crystal  space group  functional  remark  theoretical energy band gap [eV]
rhombohedral NiCu  R-3m, rhombohedral  r²SCAN  -  0.00
tetragonal Fe4Al3Si  P4/mmm, tetragonal  HSE  doubtful: it relaxed to a cell whose proportions differ from the given one's by over 8%  0.00